Simulation summary

cubic PtCu3 (100) in Pm-3m, L12 structure, relaxed 1×1 slab of 18.4 Å, cleaved between planes 1.84 Å apart, terminated by Cu and Pt on one side and by Cu on the other, the Pt atom 1.77 Å below the surface atom on the Cu side / r²SCAN / outward displacement from the bulk site 0.02 Å / lateral displacement from the bulk site 0.00 Å / Bader charge -0.66 e / shortest Pt-Cu distance 2.554 Å
Ti2AlC in P63/mmc, (10-10) surface, MAX-phase structure, 15.9 Å slab, relaxed in the 1×1 cell, a corrugated cut whose sides interlock by 0.88 Å, with Al outermost on both sides, for the Ti atom 0.60 Å below the outermost atom / r²SCAN (remark: r2SCAN probably overstates the clean faces' magnetism) / outward displacement from the bulk site -0.13 Å / lateral displacement from the bulk site 0.00 Å / Bader charge 1.29 e / shortest Ti-C distance 2.063 Å
hexagonal TiSi2 (01-12) in P6222, C40 structure, 15.3 Å slab, relaxed in the 1×1 cell, cut between atomic planes 0.44 Å apart, with 1 Si per cell outermost on one side and 2 Si per cell on the other, on the side cut with 2 Si per cell outermost, for the outermost Si atom / r²SCAN (remark: r2SCAN probably overstates the clean faces' magnetism) / outward displacement from the bulk site -0.09 Å / lateral displacement from the bulk site 0.25 Å / Bader charge -0.57 e / shortest Si-Si distance 2.44 Å
cubic SrO (100) in Fm-3m, outermost Sr atom of a 15.5 Å thick slab, relaxed 1×1 surface cell, cleaved between atomic planes spaced 2.58 Å apart, both surfaces Sr/O-terminated / r²SCAN / outward displacement from the bulk site -0.03 Å / lateral displacement from the bulk site 0.00 Å / Bader charge 1.54 e / shortest Sr-O distance 2.523 Å
hexagonal Co (11-20) in P63/mmc, slab t = 16.0 Å, (1×1) relaxed, layer spacing at cut d = 1.23 Å, Co site 1.10 Å below top atom / PBEsol / outward displacement from the bulk site 0.04 Å / lateral displacement from the bulk site 0.01 Å / Bader charge -0.05 e / shortest Co-Co distance 2.365 Å / atomic magnetic moment 1.64 μB
hexagonal AlN (10-11) in P63mc, wurtzite, relaxed 1×1 cell of a 18.9 Å slab, cut between planes separated by 0.39 Å, both sides Al-terminated, on one of the two faces, the Al atom situated 1.66 Å below the outermost atom / r²SCAN (remark: may depend on the slab's thickness) / outward displacement from the bulk site 0.04 Å / lateral displacement from the bulk site 0.03 Å / Bader charge 2.41 e / shortest Al-N distance 1.844 Å / atomic magnetic moment 0.00 μB
cubic AlRu in Pm-3m, kink in a step parallel to the [1-11] direction on the (110) facet, unreconstructed vicinal (6 5 -2) surface, kink spacing 8.6 Å, terrace width 8.0 Å, kink with 0.5 extra Al atoms relative to bulk and terraces, Al atom with 13 neighbours within 3.09 Å / PBEsol / outward displacement from the bulk site (normal to the vicinal surface) 0.05 Å / mean change in its bond lengths from the bulk 0.0 %
WSi2, step along [1-11] on the (110) surface, C11b structure, unreconstructed, one layer high, from the vicinal (4 3 -1) surface with terraces 13.7 Å wide, lowest-energy edge termination in PBEsol at midway chemical potentials, whose least coordinated atom is Si with 5 neighbours, stoichiometric, for the Si atom with 5 neighbours within 3.13 Å / PBEsol / outward displacement from the bulk site (normal to the vicinal surface) -0.01 Å / mean change in its bond lengths from the bulk -2.2 %